| formula | case | functional | remark | vertical photoionization energy (hole release from charge +1) [eV] |
|---|---|---|---|---|
| monoclinic hafnium oxide | Ti_Hf, spin magnetic moments of 1 and 0 μB in charge states +1 and 0, respectively | hybrid DFT (HSE06) | the host also self-traps holes; such energies were too low in their lab check | 1.63 |